Calculated properties

Compound  Symmetry  System  Functional  Remark  Result
HfO₂/SiO₂ on Si₀.₇₅Ge₀.₂₅(001) pseudomorphically strained to Si  -  O atom (bonded to 4 Hf at 2.10 to 2.24 Å; 4.9 Å into the amorphous HfO2 from the SiO2/HfO2 interface nearest the channel's upper face) in a stack  HSE  one small model of the interface; the alloy is an ordered stand-in  O IAO charge (ground state) -0.78 e
bixbyite indium sesquioxide  Ia3̄, no. 206  interstitial N (Nᵢ), charge +1, spin 1, about C1 symmetry, nucleus: O with 1 N at 1.25 Å and 2 In at 2.19 to 2.36 Å, part of the defect, 1.25 Å from the atom with the most spin  r2SCAN on HSE06 geometries  in a test radical the isotropic part was over 25% off the all-electron value  isotropic ¹⁷O hyperfine constant A_iso -41.1 MHz; b(¹⁷O) in A∥ = a + 2b 28.3 MHz
gas-phase dissociative electron attachment e⁻ + AlF3(NHMe2) → AlF3⁻ + HNMe2  -  -  PBE0-D3(BJ)//ωB97X-D3(BJ)  not checked against measurements  E_th (thermochemical, 0 K) 0.86 eV
gaseous Mo(CO)4(CNMe)  -  name: tetracarbonyl(methyl isocyanide)molybdenum  ωB97M-V without VV10//ωB97X-D3(BJ)  not checked against measurements  mean static electronic polarizability volume α′ 22.5 Å³